Simulation summary

Within HSE06 with spin–orbit coupling, hole-type charge carriers in Sn2CsBr5 in I4/mcm is found to have a thermoelectric power (TEP) at room temperature with doping of 1e+18 per cubic centimetre of 697 μV/K, a thermoelectric power (TEP) at room temperature with doping of 1e+19 per cubic centimetre of 499 μV/K, a thermoelectric power (TEP) at room temperature with doping of 1e+20 per cubic centimetre of 303 μV/K and a thermoelectric power (TEP) at room temperature with doping of 1e+21 per cubic centimetre of 123 μV/K.
Within r²SCAN with spin–orbit coupling, hole-type charge carriers in Cs2SiAs2 in Ibam is found to have a thermoelectric power (TEP) at room temperature with doping of 1e+18 per cubic centimetre of 482 μV/K, a thermoelectric power (TEP) at room temperature with doping of 1e+19 per cubic centimetre of 287 μV/K, a thermoelectric power (TEP) at room temperature with doping of 1e+20 per cubic centimetre of 120 μV/K and a thermoelectric power (TEP) at room temperature with doping of 1e+21 per cubic centimetre of 43 μV/K.
Within HSE06 with spin–orbit coupling, hole-type charge carriers in In4CuAg3Te8 in P-4 is found to have a thermoelectric power (TEP) at room temperature with doping of 1e+18 per cubic centimetre of 450 μV/K, a thermoelectric power (TEP) at room temperature with doping of 1e+19 per cubic centimetre of 256 μV/K, a thermoelectric power (TEP) at room temperature with doping of 1e+20 per cubic centimetre of 94 μV/K and a thermoelectric power (TEP) at room temperature with doping of 1e+21 per cubic centimetre of 29 μV/K.
Within r²SCAN with spin–orbit coupling, holes in Hg4BeSe5 in I-4 (remark: The undoped crystal's own electrons and holes change the coefficient by 10 μV/K or more up to 10¹⁹ per cm³ at 300 K, up to 10¹⁹ at 600 K and up to 10²⁰ at 900 K, and the second set's often at heavier doping and lower temperature too. Those values, of which some even have their sign reversed, hang on the gap, and on giving electrons and holes the same relaxation time. r2SCAN usually makes a gap too narrow. HSE06 gives these bands a gap of 0.50 eV) is found to have a thermoelectric power (TEP) at room temperature with doping of 1e+18 per cubic centimetre of 23 μV/K, a thermoelectric power (TEP) at room temperature with doping of 1e+19 per cubic centimetre of 281 μV/K, a thermoelectric power (TEP) at room temperature with doping of 1e+20 per cubic centimetre of 132 μV/K and a thermoelectric power (TEP) at room temperature with doping of 1e+21 per cubic centimetre of 51 μV/K.
Hole-type charge carriers in K3Rh(C2O4)2Cl2·4H2O in C2/m was studied in HSE06 with spin–orbit coupling (remark: The holes are so heavy that they may hop rather than move in bands, which the calculation assumes), where its thermoelectric power (TEP) at room temperature with doping of 1e+18 per cubic centimetre equals 719 μV/K, its thermoelectric power (TEP) at room temperature with doping of 1e+19 per cubic centimetre equals 520 μV/K, its thermoelectric power (TEP) at room temperature with doping of 1e+20 per cubic centimetre equals 322 μV/K and its thermoelectric power (TEP) at room temperature with doping of 1e+21 per cubic centimetre equals 120 μV/K.
Conduction-band electrons in Cd2GeAs4 in Pnma was studied in HSE06 with spin–orbit coupling, where its thermoelectric power (TEP) at room temperature with doping of 1e+18 per cubic centimetre equals -327 μV/K, its thermoelectric power (TEP) at room temperature with doping of 1e+19 per cubic centimetre equals -154 μV/K, its thermoelectric power (TEP) at room temperature with doping of 1e+20 per cubic centimetre equals -87 μV/K and its thermoelectric power (TEP) at room temperature with doping of 1e+21 per cubic centimetre equals -16 μV/K.
Within HSE06 with spin–orbit coupling, conduction-band electrons in ZrS2 (zirconium disulfide) in R-3m is found to have a thermoelectric power (TEP) at room temperature with doping of 1e+18 per cubic centimetre of -537 μV/K, a thermoelectric power (TEP) at room temperature with doping of 1e+19 per cubic centimetre of -340 μV/K, a thermoelectric power (TEP) at room temperature with doping of 1e+20 per cubic centimetre of -158 μV/K and a thermoelectric power (TEP) at room temperature with doping of 1e+21 per cubic centimetre of -45 μV/K.
Within HSE06 with spin–orbit coupling, conduction-band electrons in TaRhSr2O6 in I4/m is found to have a thermoelectric power (TEP) at room temperature with doping of 1e+18 per cubic centimetre of -550 μV/K, a thermoelectric power (TEP) at room temperature with doping of 1e+19 per cubic centimetre of -352 μV/K, a thermoelectric power (TEP) at room temperature with doping of 1e+20 per cubic centimetre of -157 μV/K and a thermoelectric power (TEP) at room temperature with doping of 1e+21 per cubic centimetre of -50 μV/K.
Within HSE06 with spin–orbit coupling, conduction-band electrons in Na2O2 (sodium peroxide) in P-62m is found to have a thermoelectric power (TEP) at room temperature with doping of 1e+18 per cubic centimetre of -461 μV/K, a thermoelectric power (TEP) at room temperature with doping of 1e+19 per cubic centimetre of -267 μV/K, a thermoelectric power (TEP) at room temperature with doping of 1e+20 per cubic centimetre of -102 μV/K and a thermoelectric power (TEP) at room temperature with doping of 1e+21 per cubic centimetre of -27 μV/K.
Within r²SCAN with spin–orbit coupling, hole-type charge carriers in AgTaO3 (silver tantalate) in R-3c is found to have a thermoelectric power (TEP) at room temperature with doping of 1e+18 per cubic centimetre of 771 μV/K, a thermoelectric power (TEP) at room temperature with doping of 1e+19 per cubic centimetre of 573 μV/K, a thermoelectric power (TEP) at room temperature with doping of 1e+20 per cubic centimetre of 375 μV/K and a thermoelectric power (TEP) at room temperature with doping of 1e+21 per cubic centimetre of 183 μV/K.
Within HSE06 with spin–orbit coupling, conduction-band electrons in Ru2CaAs2 in I4/mmm is found to have a thermoelectric power (TEP) at room temperature with doping of 1e+18 per cubic centimetre of -1 μV/K, a thermoelectric power (TEP) at room temperature with doping of 1e+19 per cubic centimetre of -1 μV/K, a thermoelectric power (TEP) at room temperature with doping of 1e+20 per cubic centimetre of -1 μV/K and a thermoelectric power (TEP) at room temperature with doping of 1e+21 per cubic centimetre of -1 μV/K.
Within r²SCAN with spin–orbit coupling, hole-type charge carriers in GaSm3C in Pm-3m (remark: The undoped crystal's own electrons and holes change the coefficient by 10 μV/K or more up to 10²⁰ per cm³ at 300 K, up to 10²¹ at 600 K and up to 10²¹ at 900 K, and the second set's often at heavier doping and lower temperature too. Those values hang on the overlap, and on giving electrons and holes the same relaxation time. r2SCAN can close a real gap) is found to have a thermoelectric power (TEP) at room temperature with doping of 1e+18 per cubic centimetre of 22 μV/K, a thermoelectric power (TEP) at room temperature with doping of 1e+19 per cubic centimetre of 23 μV/K, a thermoelectric power (TEP) at room temperature with doping of 1e+20 per cubic centimetre of 33 μV/K and a thermoelectric power (TEP) at room temperature with doping of 1e+21 per cubic centimetre of 54 μV/K.
Within HSE06 with spin–orbit coupling, holes in NbRhSi in Pnma is found to have a thermoelectric power (TEP) at room temperature with doping of 1e+18 per cubic centimetre of 9 μV/K, a thermoelectric power (TEP) at room temperature with doping of 1e+19 per cubic centimetre of 9 μV/K, a thermoelectric power (TEP) at room temperature with doping of 1e+20 per cubic centimetre of 10 μV/K and a thermoelectric power (TEP) at room temperature with doping of 1e+21 per cubic centimetre of 9 μV/K.
Hole-type charge carriers in ZrSr2O4 in Pbam was studied in r²SCAN with spin–orbit coupling, where its thermoelectric power (TEP) at room temperature with doping of 1e+18 per cubic centimetre equals 671 μV/K, its thermoelectric power (TEP) at room temperature with doping of 1e+19 per cubic centimetre equals 474 μV/K, its thermoelectric power (TEP) at room temperature with doping of 1e+20 per cubic centimetre equals 283 μV/K and its thermoelectric power (TEP) at room temperature with doping of 1e+21 per cubic centimetre equals 117 μV/K.
Holes in marcasite FeS2 in Pnnm was studied in r²SCAN with spin–orbit coupling (remark: The undoped crystal's own electrons and holes change the coefficient by 10 μV/K or more up to 10¹⁸ per cm³ at 900 K, and the second set's often at heavier doping and lower temperature too. Those values hang on the gap, and on giving electrons and holes the same relaxation time. r2SCAN usually makes a gap too narrow. HSE06 gives these bands a gap of 2.24 eV), where its thermoelectric power (TEP) at room temperature with doping of 1e+18 per cubic centimetre equals 598 μV/K, its thermoelectric power (TEP) at room temperature with doping of 1e+19 per cubic centimetre equals 402 μV/K, its thermoelectric power (TEP) at room temperature with doping of 1e+20 per cubic centimetre equals 224 μV/K and its thermoelectric power (TEP) at room temperature with doping of 1e+21 per cubic centimetre equals 134 μV/K.
Within r²SCAN with spin–orbit coupling, hole-type charge carriers in CdCON2H4Cl2 in P-1 (remark: The holes are so heavy that they may hop rather than move in bands, which the calculation assumes) is found to have a thermoelectric power (TEP) at room temperature with doping of 1e+18 per cubic centimetre of 777 μV/K, a thermoelectric power (TEP) at room temperature with doping of 1e+19 per cubic centimetre of 579 μV/K, a thermoelectric power (TEP) at room temperature with doping of 1e+20 per cubic centimetre of 380 μV/K and a thermoelectric power (TEP) at room temperature with doping of 1e+21 per cubic centimetre of 181 μV/K.
Within r²SCAN with spin–orbit coupling, conduction-band electrons in VLiRb2O4 in Cmc21 (remark: The electrons are so heavy that they may hop rather than move in bands, which the calculation assumes) is found to have a thermoelectric power (TEP) at room temperature with doping of 1e+18 per cubic centimetre of -756 μV/K, a thermoelectric power (TEP) at room temperature with doping of 1e+19 per cubic centimetre of -557 μV/K, a thermoelectric power (TEP) at room temperature with doping of 1e+20 per cubic centimetre of -360 μV/K and a thermoelectric power (TEP) at room temperature with doping of 1e+21 per cubic centimetre of -169 μV/K.
Holes in CeSiO4 in I41/amd was studied in r²SCAN with spin–orbit coupling, where its thermoelectric power (TEP) at room temperature with doping of 1e+18 per cubic centimetre equals 753 μV/K, its thermoelectric power (TEP) at room temperature with doping of 1e+19 per cubic centimetre equals 555 μV/K, its thermoelectric power (TEP) at room temperature with doping of 1e+20 per cubic centimetre equals 356 μV/K and its thermoelectric power (TEP) at room temperature with doping of 1e+21 per cubic centimetre equals 161 μV/K.
Electrons in Ba4P2O in Cmce was studied in HSE06 with spin–orbit coupling, where its thermoelectric power (TEP) at room temperature with doping of 1e+18 per cubic centimetre equals -416 μV/K, its thermoelectric power (TEP) at room temperature with doping of 1e+19 per cubic centimetre equals -224 μV/K, its thermoelectric power (TEP) at room temperature with doping of 1e+20 per cubic centimetre equals -73 μV/K and its thermoelectric power (TEP) at room temperature with doping of 1e+21 per cubic centimetre equals -27 μV/K.
Electrons in Ru2NbAl in Fm-3m was studied in HSE06 with spin–orbit coupling, where its thermoelectric power (TEP) at room temperature with doping of 1e+18 per cubic centimetre equals -344 μV/K, its thermoelectric power (TEP) at room temperature with doping of 1e+19 per cubic centimetre equals -184 μV/K and its thermoelectric power (TEP) at room temperature with doping of 1e+20 per cubic centimetre equals -64 μV/K.
Hole-type charge carriers in Sc2Sr2BaO6 in I4/mmm was studied in HSE06 with spin–orbit coupling, where its thermoelectric power (TEP) at room temperature with doping of 1e+18 per cubic centimetre equals 583 μV/K, its thermoelectric power (TEP) at room temperature with doping of 1e+19 per cubic centimetre equals 385 μV/K, its thermoelectric power (TEP) at room temperature with doping of 1e+20 per cubic centimetre equals 196 μV/K and its thermoelectric power (TEP) at room temperature with doping of 1e+21 per cubic centimetre equals 71 μV/K.
Within HSE06 with spin–orbit coupling, hole-type charge carriers in rock-salt calcium oxide in Fm-3m is found to have a thermoelectric power (TEP) at room temperature with doping of 1e+18 per cubic centimetre of 636 μV/K, a thermoelectric power (TEP) at room temperature with doping of 1e+19 per cubic centimetre of 439 μV/K, a thermoelectric power (TEP) at room temperature with doping of 1e+20 per cubic centimetre of 251 μV/K and a thermoelectric power (TEP) at room temperature with doping of 1e+21 per cubic centimetre of 99 μV/K.
Within HSE06 with spin–orbit coupling, electrons in chalcopyrite LiInSe2 in I-42d is found to have a thermoelectric power (TEP) at room temperature with doping of 1e+18 per cubic centimetre of -314 μV/K, a thermoelectric power (TEP) at room temperature with doping of 1e+19 per cubic centimetre of -137 μV/K and a thermoelectric power (TEP) at room temperature with doping of 1e+20 per cubic centimetre of -38 μV/K.
Conduction-band electrons in Sn2Ca3O7 in Cmcm was studied in HSE06 with spin–orbit coupling, where its thermoelectric power (TEP) at room temperature with doping of 1e+18 per cubic centimetre equals -382 μV/K, its thermoelectric power (TEP) at room temperature with doping of 1e+19 per cubic centimetre equals -194 μV/K and its thermoelectric power (TEP) at room temperature with doping of 1e+20 per cubic centimetre equals -59 μV/K.
Hole-type charge carriers in KLaSiC4N8 in P21212 was studied in r²SCAN with spin–orbit coupling, where its thermoelectric power (TEP) at room temperature with doping of 1e+18 per cubic centimetre equals 682 μV/K, its thermoelectric power (TEP) at room temperature with doping of 1e+19 per cubic centimetre equals 484 μV/K, its thermoelectric power (TEP) at room temperature with doping of 1e+20 per cubic centimetre equals 290 μV/K and its thermoelectric power (TEP) at room temperature with doping of 1e+21 per cubic centimetre equals 112 μV/K.
Within r²SCAN with spin–orbit coupling, hole-type charge carriers in SrB12H12 (strontium dodecahydro-closo-dodecaborate) in P31c (remark: The holes are so heavy that they may hop rather than move in bands, which the calculation assumes) is found to have a thermoelectric power (TEP) at room temperature with doping of 1e+18 per cubic centimetre of 795 μV/K, a thermoelectric power (TEP) at room temperature with doping of 1e+19 per cubic centimetre of 597 μV/K, a thermoelectric power (TEP) at room temperature with doping of 1e+20 per cubic centimetre of 399 μV/K and a thermoelectric power (TEP) at room temperature with doping of 1e+21 per cubic centimetre of 202 μV/K.
Within r²SCAN with spin–orbit coupling, hole-type charge carriers in Cu2O (cuprous oxide) in Fd-3m (remark: The undoped crystal's own electrons and holes change the coefficient by 10 μV/K or more up to 10¹⁸ per cm³ at 900 K, and the second set's often at heavier doping and lower temperature too. Those values hang on the gap, and on giving electrons and holes the same relaxation time. r2SCAN usually makes a gap too narrow. HSE06 gives these bands a gap of 2.55 eV) is found to have a thermoelectric power (TEP) at room temperature with doping of 1e+18 per cubic centimetre of 558 μV/K, a thermoelectric power (TEP) at room temperature with doping of 1e+19 per cubic centimetre of 362 μV/K, a thermoelectric power (TEP) at room temperature with doping of 1e+20 per cubic centimetre of 184 μV/K and a thermoelectric power (TEP) at room temperature with doping of 1e+21 per cubic centimetre of 88 μV/K.
Hole-type charge carriers in AgY3O6 in P-1 was studied in r²SCAN with spin–orbit coupling (remark: The undoped crystal's own electrons and holes change the coefficient by 10 μV/K or more up to 10¹⁸ per cm³ at 900 K, and the second set's often at heavier doping and lower temperature too. Those values hang on the gap, and on giving electrons and holes the same relaxation time. r2SCAN usually makes a gap too narrow. HSE06 gives these bands a gap of 2.47 eV), where its thermoelectric power (TEP) at room temperature with doping of 1e+18 per cubic centimetre equals 716 μV/K, its thermoelectric power (TEP) at room temperature with doping of 1e+19 per cubic centimetre equals 517 μV/K, its thermoelectric power (TEP) at room temperature with doping of 1e+20 per cubic centimetre equals 318 μV/K and its thermoelectric power (TEP) at room temperature with doping of 1e+21 per cubic centimetre equals 122 μV/K.
Within r²SCAN with spin–orbit coupling, conduction-band electrons in Mg2GeS4 in Pnma is found to have a thermoelectric power (TEP) at room temperature with doping of 1e+18 per cubic centimetre of -493 μV/K, a thermoelectric power (TEP) at room temperature with doping of 1e+19 per cubic centimetre of -299 μV/K, a thermoelectric power (TEP) at room temperature with doping of 1e+20 per cubic centimetre of -131 μV/K and a thermoelectric power (TEP) at room temperature with doping of 1e+21 per cubic centimetre of -33 μV/K.
Conduction-band electrons in VZnO3F in P21/m was studied in r²SCAN with spin–orbit coupling (remark: The electrons are so heavy that they may hop rather than move in bands, which the calculation assumes), where its thermoelectric power (TEP) at room temperature with doping of 1e+18 per cubic centimetre equals -707 μV/K, its thermoelectric power (TEP) at room temperature with doping of 1e+19 per cubic centimetre equals -509 μV/K, its thermoelectric power (TEP) at room temperature with doping of 1e+20 per cubic centimetre equals -314 μV/K and its thermoelectric power (TEP) at room temperature with doping of 1e+21 per cubic centimetre equals -145 μV/K.
Within r²SCAN with spin–orbit coupling, conduction-band electrons in HgAg2GeS4 in I-42m (remark: The undoped crystal's own electrons and holes change the coefficient by 10 μV/K or more up to 10¹⁸ per cm³ at 900 K, and the second set's often at heavier doping and lower temperature too. Those values hang on the gap, and on giving electrons and holes the same relaxation time. r2SCAN usually makes a gap too narrow. HSE06 gives these bands a gap of 1.22 eV) is found to have a thermoelectric power (TEP) at room temperature with doping of 1e+18 per cubic centimetre of -228 μV/K, a thermoelectric power (TEP) at room temperature with doping of 1e+19 per cubic centimetre of -82 μV/K and a thermoelectric power (TEP) at room temperature with doping of 1e+20 per cubic centimetre of -26 μV/K.
Hole-type charge carriers in Ga7ScN8 in Cm was studied in HSE06 with spin–orbit coupling, where its thermoelectric power (TEP) at room temperature with doping of 1e+18 per cubic centimetre equals 632 μV/K, its thermoelectric power (TEP) at room temperature with doping of 1e+19 per cubic centimetre equals 436 μV/K, its thermoelectric power (TEP) at room temperature with doping of 1e+20 per cubic centimetre equals 250 μV/K and its thermoelectric power (TEP) at room temperature with doping of 1e+21 per cubic centimetre equals 101 μV/K.